Calculated properties

crystal & space group & case & theory & remark & result \\
\hline
Ag$_{2}$Pt$_{4}$S$_{5}$Se & Cm & - & TPSS & doubtful: it includes the strain energy of another functional's geometry & energy of formation -0.23 eV/atom \\
Mn-Fe-Pd-Co compound Mn$_{2}$FePdCo$_{2}$ & P4mm & - & PBEsol & - & density of states within about 0.4 eV of the Fermi level 0.893 states/eV per atom; spin polarisation near the Fermi level 5.94 %; largest spin moment on one atom 3.367 μB \\
Ag$_{2}$O$_{4}$SiZn & Pc & Re$_{\mathrm{Zn}}$, 1 out of 4 & r2SCAN+D3(BJ)-ATM & - & net spin moment of the cell 3 μB; largest spin moment on one atom 1.576 μB \\
LiCaCoH$_{6}$ (lithium calcium cobalt hydride) & F$\bar{4}$3m & - & PBEsol & without LO-TO splitting & top optical phonon 1896 cm-1 \\
CaCu2Al & P63/mmc & - & r2SCAN+D3(BJ)-ATM & - & energy of formation -0.26 eV/atom \\
Cs$_{3}$InF$_{4}$ (cesium indium fluoride) & R3m & - & PBEsol & - & energy of formation -2.42 eV/atom \\
Ti-Fe-Rh compound Ti$_{3}$FeRh$_{2}$ & P4/mmm & - & rMS-RPBEl & doubtful: it includes the strain energy of another functional's geometry & energy of formation -0.67 eV/atom \\
Zr$_{2}$WTiTe$_{8}$ (zirconium tungsten titanium telluride) & C2/m & nanosheet, 1L & LDA & - & work function 4.99 eV \\
TiGa6 & P63/mmc & - & r2SCAN+D3(BJ)-ATM+SOC & - & density of states within about 0.4 eV of the Fermi level 0.341 states/eV per atom \\
CaCuPtGe$_{2}$ (calcium copper platinum germanide) & I$\bar{4}$m2 & (100) facet, 4.2 Å thin film & r2SCAN & - & density of states within about 0.2 eV of the Fermi level 0.416 states/eV per atom \\
2H-tungsten ditelluride & P6$_{3}$/mmc & Bi$_{\mathrm{Te}}$, 1 out of 16 & PET-OMAD-S (machine-learned potential) & doubtful: it includes the strain energy of another functional's geometry & substitution energy 1.02 eV \\
TaNb$_{2}$MoC$_{2}$ (tantalum niobium molybdenum carbide) & P3m1 & B$_{\mathrm{C}}$ (next to 6 Nb), 1 out of 8 & PBEsol & - & density of states within about 0.4 eV of the Fermi level 0.395 states/eV per atom \\